First-principles data

| crystal | case | functional | remark | adsorption-induced change in the spin magnetic moment of the ferromagnetic slab [μB per molecule] |
|---|---|---|---|---|
| pristine (0001) facet of Co | ordered monolayer of the sulfonic acid C6H6O3S (R-SO3H → RSO3* + ½ H2, R = phenyl), 4.76 molecules per square nanometre, with 2 in the computational cell | optB88-vdW on rev-vdW-DF2 geometries | not checked against measurements; uncertain by about 0.2 μB | -0.2 |